When RbNaSe (P4/nmm) is calculated with GAM, the volume is 33.0 Å³ per atom.
We ran TASK on LuTaO4 (No. 13) (+0.8% uniaxial strain along [010]) and found that its computed band gap is 5.55 eV.
When Cd3HgZn2Te6 (P3m1) is calculated with SevenNet-0+D3(BJ) (machine-learned potential), the volume is 32.4 Å³ per atom.
When HfPtPd2 (No. 123) is calculated with PBEsol, the density of states within about 0.2 eV of the Fermi level is 0.179 states/eV per atom, the mean Fermi velocity is 3.475 10⁵ m/s, the shear modulus (Hill average) is 103.7 GPa, the Young's modulus (Hill average) is 269.1 GPa, the elastic constant C11 is 328.9 GPa and the elastic constant C12 is 180.4 GPa.
We ran r2SCAN+D3(BJ) on SeO2 (No. 26) (+1% uniaxial strain along [010]) (remark: without LO-TO splitting) and found that its top optical phonon is 932 cm⁻¹.
When B4P2AsSb (No. 160) (at 6 GPa) is calculated with r2SCAN, the volume is 13.2 Å³ per atom.
We ran optB88-vdW on FeCo2Al4 (No. 139) and found that its volume is 13.0 Å³ per atom.
We ran r2SCAN+rVV10 on YPtAuAg (No. 119) (-0.5% uniaxial strain along [001]) and found that its density of states within about 0.2 eV of the Fermi level is 0.443 states/eV per atom, its mean Fermi velocity is 5.202 10⁵ m/s, its energy relative to the unstrained cell is 0.146 meV/atom and its uniaxial stress, positive in tension is -0.399 GPa.
When Li2RuBr6 (No. 148) is calculated with r2SCAN, the largest spin moment on one atom is 1.438 μB.
We ran vdW-DF3-opt2 on CaNiGeSi2 (No. 107) and found that its volume is 16.7 Å³ per atom.
We ran r2SCAN on Hg2SeS (No. 12) and found that its computed band gap is 0.43 eV.
When NaZnAsO4 (No. 82) is calculated with r2SCAN, the mean electron mass is 0.43 electron masses.
When KB2TaO6 (R-3) is calculated with r2SCAN+D3(BJ) (remark: doubtful), the hole mass (harmonic mean over directions) is 3.881 m_e.
We ran MACE-MPA-0 (machine-learned potential) on Sr2CdO3 (No. 71) and found that its energy of formation is -2.29 eV per atom.
We ran r2SCAN on SnGeS4 (I-4) (+3% biaxial strain in the (100) plane) and found that its lowest optical phonon at the zone centre (negative if imaginary) is 78.07 cm⁻¹.
When InGa7Se6S2 (No. 156) (at 1.5 GPa) is calculated with PET-OMAD-S+D3(BJ) (machine-learned potential), the volume is 21.9 Å³ per atom.